## triclinic Ge<sub>4</sub>Pb<sub>3</sub>Si<sub>4</sub>Sn (P1, #1)
vdW-DF2 results
density of states within about 0.4 eV of the Fermi level: 0.113 states/eV per atom

## rhombohedral CdGe<sub>2</sub> (R-3m, #166)
PBEsol+D3(BJ) results
density of states within about 0.4 eV of the Fermi level: 0.325 states/eV per atom

## monoclinic NbPt<sub>3</sub>Ru<sub>6</sub>Ta<sub>2</sub> (C2/m, #12), P = 6 GPa
HSEsol results
density of states within about 0.4 eV of the Fermi level: 0.454 states/eV per atom

## tetragonal Au<sub>4</sub>Pt (I4/m, #87)
PBEsol results
remark: doubtful
density of states within about 0.4 eV of the Fermi level: 0.377 states/eV per atom

## monoclinic HgPb<sub>3</sub>Te<sub>6</sub>Zn<sub>2</sub> (C2/m, #12)
PBEsol results
density of states within about 0.4 eV of the Fermi level: 0.268 states/eV per atom
shear modulus (Hill average): 16.34 GPa
Young's modulus (Hill average): 44.10 GPa
Poisson's ratio (Hill average): 0.349
longitudinal speed of sound in a polycrystal: 2.908 km/s
transverse speed of sound in a polycrystal: 1.399 km/s

## tetragonal FeGe<sub>2</sub>IrSr (I-4m2, #119)
BEEF-vdW results
density of states within about 0.4 eV of the Fermi level: 0.699 states/eV per atom
spin polarisation near the Fermi level: -40.64 %
largest spin moment on one atom: 1.161 μB

## monoclinic PdPtTe<sub>2</sub> (C2/m, #12)
LDA results
density of states within about 0.4 eV of the Fermi level: 0.518 states/eV per atom

## monoclinic AsSeTi (C2/m, #12)
BEEF-vdW results
density of states within about 0.4 eV of the Fermi level: 0.245 states/eV per atom

## Mo (Im-3m)
HSE12 results
density of states within about 0.4 eV of the Fermi level: 0.381 states/eV per atom

## cubic Ir<sub>3</sub>RuSr<sub>8</sub> (Pm-3m, #221), uniaxial strain ∥ [111]: +2%
LAK results
density of states within about 0.4 eV of the Fermi level: 0.766 states/eV per atom
energy relative to the unstrained cell: 0.718 meV/atom
uniaxial stress, positive in tension: 0.394 GPa

## orthorhombic CoMnRuSn (Pmmm, #47)
LDA results
density of states within about 0.4 eV of the Fermi level: 0.688 states/eV per atom
spin polarisation near the Fermi level: 44.98 %
largest spin moment on one atom: 3.196 μB

## tetragonal Co<sub>2</sub>Si<sub>3</sub>V (P-4m2, #115)
AM05 results
density of states within about 0.4 eV of the Fermi level: 0.456 states/eV per atom